Crystal; Space group; System; Method; Remark; Result
ordered Ga0.4Al0.6Sb; #8; -; PET-OMAD-S (machine-learned potential); -; atomic volume 28.9 Å3/atom
HfSn2SiO8; Pmmm; -; CAM-B3LYP; -; calculated E_gap 6.98 eV
Ca2TiSnPN3; #6; -1.2% (001) biaxial strain; HSE06; -; "lattice constant a 6.081 angstrom; unit-cell parameter b 3.249 angstrom; lattice parameter c 6.335 angstrom; density ρ 4.541 g/cc; mean nearest-neighbour distance 2.175 angstrom; min. Ca–1NN distance 2.391 angstrom"
MoSn2S5Se; #8; -; rev-vdW-DF2; -; heat of formation -0.49 eV per atom
Hg4SSeTe2; #40; -; PET-OMat-S+D3(BJ) (machine-learned potential); -; "max. Γ phonon freq. (computed cell) 241.6 1/cm; energy difference ΔE with respect to the I-42m ordered configuration -3.572 meV per atom"
BaRuO4; I41/a; -; MS1; "not the ground state; doubtful: it includes the strain energy of another functional's geometry"; heat of formation -1.74 eV per atom
TiOF; #92; in the unit cell of VOF; LDA; -; magnetization M 0.33 μB per atom
Mg3Al2SiO8; #8; +1% (010) biaxial strain; r2SCAN; -; "distance from magnesium to the furthest atom in its first coordination sphere 2.056 angstrom; out-of-plane strain ε⊥ for the (010) orientation -0.733 %"